Crystal  Space group  Case  Method  Remark  Result
Lu4Sb2BiAs  R-3m  1 + 1 superlattice  revTPSS  -  density of states within about 0.4 eV of the Fermi level 0.177 states/eV per atom
Hf2Ge  I4/mcm  -  r²SCAN  doubtful  density of states within about 0.4 eV of the Fermi level 0.373 states/eV per atom
Mg2Au4AlGa  P-3m1  1 + 1 superlattice  optB88-vdW  doubtful: it includes the strain energy of another functional's geometry  energy of formation -0.49 eV per atom
Mo2W2Ir2PtAg  Pm  2 + 2 superlattice  r²SCAN  -  density of states within about 0.4 eV of the Fermi level 0.550 states/eV per atom